La3Au2As4 in C2/m | r2SCAN+rVV10 | Drude plasma energy ħΩ_p: 2.21 eV | r.m.s. Fermi speed: 3.97 ×10⁵ m/s | ρ_0λ product: 42.0 ×10⁻¹⁶ Ω m² | min. plasma freq.: 1.63 eV | largest principal plasma frequency: 2.66 eV | ρ × λ (best axis): 30.2 ×10⁻¹⁶ Ω m²
MoCr2Ir5 in Fmm2, orthorhombic | r2SCAN meta-GGA | Drude plasma energy ħΩ_p: 3.40 eV | r.m.s. Fermi speed: 3.48 ×10⁵ m/s | ρ_0λ product: 16.1 ×10⁻¹⁶ Ω m² | min. plasma freq.: 3.18 eV | largest principal plasma frequency: 3.65 eV | ρ × λ (best axis): 14.1 ×10⁻¹⁶ Ω m²
YAgIn in P-6m2 | r2SCAN meta-GGA | Drude plasma energy ħΩ_p: 4.78 eV | r.m.s. Fermi speed: 5.67 ×10⁵ m/s | ρ_0λ product: 13.5 ×10⁻¹⁶ Ω m² | min. plasma freq.: 3.98 eV | largest principal plasma frequency: 6.07 eV | ρ × λ (best axis): 8.12 ×10⁻¹⁶ Ω m²
Cu3CrTe3S in R3m | r2SCAN meta-GGA | Drude plasma energy ħΩ_p: 1.67 eV | r.m.s. Fermi speed: 3.15 ×10⁵ m/s | ρ_0λ product: 57.1 ×10⁻¹⁶ Ω m² | min. plasma freq.: 1.65 eV | largest principal plasma frequency: 1.69 eV | ρ × λ (best axis): 56.9 ×10⁻¹⁶ Ω m²